Mo4SSe7 in Cm
functional: MACE-MPA-0+D3(BJ) (machine-learned potential)
cell volume per atom: 19.9 A^3/atom

Hf<sub>4</sub>CN<sub>2</sub> in I-4m2
functional: GGA-PBEsol
cell volume per atom: 13.3 A^3/atom